First-principles data

crystal, case, theory, work function φ [eV]
ScZnIn2 intermetallic, "(001) thin film, t_film ≈ 7 Å, surface ∥ parent {0001}_hex, Ga replacing the outermost In", PBEsol, 3.8